Task: estimate the PBEsol result for orthorhombic AsBiFr₄P₄ in #42.
Answer: formation enthalpy -0.3 eV per atom

Q: What does r2SCAN give for tetragonal AsBi₂Cs₄PSr₄ in #107?
A: The mean atomic volume is 45 Å^3/atom.

Task: estimate the LDA result for rhombohedral AlO₄ScZn in #160 (-3.6% strain along [0001], no Poisson relaxation).
Answer: calculated Eg^dir 3.801 eV

Task: estimate the PBEsol result for trigonal Ba₃Cu₂Mg₂P₄ in #164 (remark: without LO-TO splitting).
Answer: maximum zone-center phonon frequency (no LO-TO splitting) 324 cm⁻¹

Q: What does rVV10 give for YFI2 in P63/mmc (-3% biaxial strain in the (11-20) plane)?
A: The mean atomic volume is 27 Å^3/atom.

Q: What does PBEsol give for trigonal Al₂As₃B in #156 (at p = 4.5 GPa)?
A: The mean atomic volume is 19 Å^3/atom.

Task: estimate the r2SCAN result for rhombohedral Au₃Bi₂CsNa₂ in #166 (remark: doubtful: the gap is so narrow that the bands may be inverted).
Answer: CBM effective mass 0.05 m0

Q: What does LDA give for rhombohedral AlO₃Sc in #161?
A: The directionally averaged hole effective mass (harmonic mean) is 1.138 m0.

Task: estimate the r2SCAN result for Lu2S in P63mc.
Answer: formation enthalpy -1.4 eV per atom

Q: What does WC give for A15 AuNb₃ (remark: without LO-TO splitting)?
A: The maximum zone-center phonon frequency (no LO-TO splitting) is 248 cm⁻¹.

Q: What does PBEsol on HSE06 bands + spin-orbit coupling give for rhombohedral Al₂PSb in #160 (at p = 1 GPa) (remark: doubtful: the k-mesh, or the interpolation on it, may be too coarse)?
A: The p-type carrier mobility at 300 K (orientational average) is 660.0 cm²/(V s), the μh,ab (300 K) is 923.6 cm²/(V s) and the 300 K hole mobility along the crystallographic c axis is 132.7 cm²/(V s).

Q: What does LDA give for monoclinic AuGaS₂ in #9?
A: The bulk modulus is 44 GPa.

Task: estimate the optB88-vdW result for rhombohedral BiLuO₃ in #148 (at p = 8 GPa).
Answer: mean atomic volume 14 Å^3/atom

Task: estimate the r2SCAN+SOC result for trigonal Rh₉Ta₂Zr in #164 ([112̄0] axis strained uniaxially by +2%).
Answer: mean density of states in a window of roughly ±0.4 eV centred on EF 0.652 states/eV per atom

Q: What does PBEsol give for tetragonal Br₂Cl₄Fr₂KSc in #139 (remark: doubtful)?
A: The CBM effective mass is 2.20 m0.

Task: estimate the PBEsol+DMFT result for cubic AlNb₆Sb in #200 (lattice parameters set to Nb₆WAl values).
Answer: largest paramagnetic-state d-shell local moment at long times 0.175 μB, max. instantaneous d moment 1.738 μB and quasiparticle mass enhancement 1.121

Task: estimate the PBEsol result for LaYO4 in P1 (+1.5% biaxial strain in the (010) plane).
Answer: static dielectric constant ε0 16

Task: estimate the HISS result for tetragonal MnV₂ in #139 ((110) biaxial strain, ε = -0.5%).
Answer: mean density of states in a window of roughly ±0.2 eV centred on EF 0.344 states/eV per atom, mean carrier speed at the Fermi energy 5.821 10⁵ m/s, strain energy per atom 0.817 meV per atom and direction-averaged in-plane stress σip (positive for tension) -2.314 GPa

Q: What does PBEsol give for trigonal MgS₃Zn₂ in #156?
A: The mean atomic volume is 20 Å^3/atom.

Q: What does PBEsol give for orthorhombic BaMgS₂ in #62?
A: The directionally averaged hole effective mass (harmonic mean) is 0.665 m0, the shear modulus (VRH average) is 19.55 GPa, the E_VRH is 48.88 GPa, the Poisson's ratio (Voigt–Reuss–Hill average) is 0.250, the longitudinal sound speed in the polycrystalline material is 3.982 km/s and the S-wave velocity of the polycrystalline material is 2.299 km/s.

Task: estimate the r2SCAN result for orthorhombic HgO₄S in #31 (remark: without LO-TO splitting).
Answer: maximum zone-center phonon frequency (no LO-TO splitting) 1098 cm⁻¹

Q: What does r2SCAN give for MgSc2HfO6 in R-3?
A: The formation enthalpy is -3.6 eV per atom.

Q: What does r2SCAN give for Be2Zn2Se3Te in R3m (remark: without LO-TO splitting)?
A: The maximum zone-center phonon frequency (no LO-TO splitting) is 545 cm⁻¹.

Q: What does r2SCAN+D4 give for tetragonal BeMgS₄Zn₂ in #111?
A: The directionally averaged hole effective mass (harmonic mean) is 0.555 m0, the highest Gamma-point phonon wavenumber of the calculated cell is 491.1 cm⁻¹ and the energy relative to the composition-weighted average of BeZn₃S₄ and BeMg₃S₄ in their P4̄3m forms is 9.018 meV per atom.

Q: What does SevenNet-l3i5 (machine-learned potential) give for tetragonal MgSb₂Si in #122?
A: The mean atomic volume is 31 Å^3/atom.

Q: What does PBEsol give for Ni2AuGa in Fm-3m?
A: The formation enthalpy is -0.2 eV per atom.

Q: What does r2SCAN give for α-ThSi2-type Ge₂La ([001] axis strained uniaxially by +1.5%)?
A: The mean atomic volume is 24 Å^3/atom.

Task: estimate the MVS result for orthorhombic B₂LaRhRu₂ in #65 (lattice parameters set to YRu₂RhB₂ values).
Answer: mean density of states in a window of roughly ±0.2 eV centred on EF 0.451 states/eV per atom

Q: What does r2SCAN give for InAl4AsPSb3 in Cm (remark: doubtful)?
A: The directionally averaged hole effective mass (harmonic mean) is 0.223 m0.

Q: What does PBEsol give for monoclinic Ge₃NiSe₂Te₂ in #8 (lattice parameters set to SnGe₃Se₂Te₂ values) (remark: without LO-TO splitting)?
A: The maximum zone-center phonon frequency (no LO-TO splitting) is 214 cm⁻¹.

Q: What does r2SCAN give for orthorhombic AgK₂Sb in #63 ([100] axis strained uniaxially by -0.75%)?
A: The distance from antimony to the furthest atom in its first coordination sphere is 2.703 Å and the ⟨ε⊥⟩ is 0.104 %.

Q: What does PBEsol give for cubic GeSi₄Sn₃ in #215?
A: The bulk modulus is 65 GPa.